DFT results

MgPuI6 (#162) by r²SCAN+rVV10 => absolute value of the spin moment μS at the Pu site (SOC included) 4.10 μ_B
HfZr2 (Cmcm) by DFT-r2SCAN => ρλ along the worst axis 24.7 ×10⁻¹⁶ Ω m²